Computed values

1. (010) β-Ga₂O₃ hydroxylated to 5.8 bridging and 5.8 terminal OH/nm², surface Ga atom (bonded to 4 O, and to S of the adsorbate; 1.9 Å below the adsorbate-free surface's top heavy atom) beside the adsorbed product of the step OH* + EtSH → SEt* + H2O, coverage 0.73 per nm²: r2SCAN+rVV10 (remark: the product may have lower forms) shortest Ga–O bond 1.88 angstrom, d_max(Ga–O) 2.07 angstrom, surface–adsorbate Ga–S bond length 2.29 angstrom
2. amorphous InGaZnO4 with 6.9 OH per nm², surface Ga atom (bonded to 4 O, and to O of the adsorbate; 2.3 Å below the adsorbate-free surface's top heavy atom) beside intact adsorbed iPrOH, coverage 0.86 per nm²: r2SCAN+rVV10 (remark: one small patch, and a learned potential made the glass; the surface is metastable, as it has a lower form) shortest Ga–O bond 1.86 angstrom, d_max(Ga–O) 1.96 angstrom, surface–adsorbate Ga–O bond length 2.11 angstrom